Computed values

Compound & Symmetry & Functional & E − E(I422 ordering) [meV atom⁻¹] \\
\hline
tetragonal TlInAl2Po4 & P4/mcc & DFT (r2SCAN) & -0.601 \\